Crystal & Space group & Theory & Shear modulus [GPa] & Young's modulus [GPa] & measured \\
\hline
α-LiBO$_2$ & - & r2SCAN meta-GGA & 37 & 92 & - \\
BaFeSi$_2$O$_6$ & I4/mmm, #139 & r²SCAN+rVV10 & 31 & 82 & - \\
LiVO$_3$ & C2/m, #12 & r²SCAN+rVV10 & 18.6 & 48.9 & - \\
Co2CrS6 & Pnnm & DFT (PBE) & 85 & 205 & - \\
Rb$_2$HgO$_2$ & I4/mmm, #139 & r²SCAN+rVV10 & 13 & 35 & - \\
zinc-blende LiI & F-43m & r²SCAN+rVV10 & 5 & 15 & LiI (NaCl structure, Fm-3m): shear modulus = 10.89 GPa (polycrystal, 298 K, Voigt-Reuss-Hill average of single-crystal constants, from single-crystal elastic constants), Young's modulus = 27.45 GPa (polycrystal, 298 K, Voigt-Reuss-Hill average of single-crystal constants, from single-crystal elastic constants) \\
V$_6$GeSe & Pm$\bar{3}$, #200 & DFT (PBE) & 103 & 260 & - \\
RuB & I41md & r2SCAN meta-GGA & 147 & 382 & - \\
ScNi$_4$Be & P6/mmm, #191 & r2SCAN meta-GGA & 80 & 207 & - \\
VWB & Cmcm, #63 & DFT (PBE) & 176 & 438 & - \\
KC$_5$F$_3$ & P$\bar{3}$, #147 & r²SCAN+rVV10 & 50 & 123 & - \\
RuBe4Si & F-43m & r2SCAN meta-GGA & 149 & 357 & - \\
CeCo2Si2 & I4/mmm & r2SCAN meta-GGA & 76 & 190 & - \\
FeSi-type PtGa & - & r2SCAN meta-GGA & 62.3 & 169 & - \\
KPt$_2$Se$_3$ & R$\bar{3}$m, #166 & r2SCAN meta-GGA & 16 & 40 & - \\
Bi2HgTe3 & P-3m1 & r²SCAN+rVV10 & 12 & 33 & - \\
GdWP & P$\bar{6}$2m, #189 & r2SCAN meta-GGA & 79 & 199 & - \\
ZrPd$_2$ & I4/mmm, #139 & r2SCAN meta-GGA & 31 & 87 & - \\
Ni$_2$CuZn & P4/mmm, #123 & r2SCAN meta-GGA & 65 & 174 & - \\
YV2Al4 & I4/mmm & r2SCAN meta-GGA & 89 & 213 & - \\
CsLaCdTe$_3$ & Cmcm, #63 & r²SCAN+rVV10 & 12 & 29 & - \\
NaCuSe & P4/nmm & r²SCAN+rVV10 & 25 & 63 & - \\
KGd$_2$Cl$_4$F$_3$ & Cmmm, #65 & r2SCAN meta-GGA & 21 & 55 & - \\
NiZrCl$_6$ & Pnn2, #34 & r²SCAN+U & 20 & 48.9 & - \\
Ba(OH)Cl·2H2O & P4/nmm & r²SCAN+rVV10 & 16 & 41 & - \\
TaIrSi & F-43m & r²SCAN+rVV10 & 96 & 252 & - \\
EuMg$_2$Sb$_2$ & P$\bar{3}$m1, #164 & r²SCAN+rVV10 & 30.8 & 75 & - \\
PbSnMo$_2$S$_6$ & P1, #1 & r²SCAN+rVV10 & 19 & 49 & - \\
LiGa$_3$ & Pm$\bar{3}$m, #221 & r2SCAN meta-GGA & 25 & 64 & - \\
YMnSi & P4/nmm, #129 & r2SCAN meta-GGA & 66 & 158 & - \\
Rb2PdC2 & P-3m1 & r2SCAN meta-GGA & 14 & 38 & - \\
GdLuAl$_2$ & P4/mmm, #123 & r2SCAN meta-GGA & 38 & 95 & - \\